Simulation summary

* InSb (110) surface, otherwise clean, reaction CH3* + H* → CH4(g) (recombinative desorption) at two bonded surface atoms (In-CH3 and Sb-H), surface supercell of 1.80 nm²: r2SCAN+rVV10 transition-state Bader charge of the reacting Sb atom -0.33 e, transition-state Bader charge of the reacting In atom 0.69 e, transition-state Bader charge of the reacting H atom -0.08 e, transition-state Bader charge of the reacting C atom -0.36 e